Au4Si (I-42m), -4.5% uniaxial strain along [110], other dimensions held / r2SCAN+D3(BJ) / DOS near E_F (about ±0.2 eV) 0.113 states/eV per atom / ΔE vs. the undeformed cell 17.88 meV per atom / tension-positive uniaxial stress -7.991 GPa
Pd2InHf (P4/mmm, no. 123) / DFT-HSE06 / DOS near E_F (about ±0.2 eV) 0.344 states/eV per atom / Fermi velocity averaged over the Fermi surface 5.403 10⁵ m/s